Compound	Symmetry	System	Theory	Remark	Result
VSe₂	R3m	at a pressure of 0.5 GPa	DFT (LDA)	-	electronic density of states near the Fermi level (within about 0.2 eV) 0.703 states/eV per atom; mean magnitude of the group velocity on the Fermi surface 1.966 10⁵ m/s; spin polarization ratio near the Fermi energy -24.64 %; largest on-site spin moment 0.630 Bohr magnetons
YTaN₂O	Ima2	-	RPA@r²SCAN	doubtful: it includes the strain energy of another functional's geometry	heat of formation -2.1 eV/atom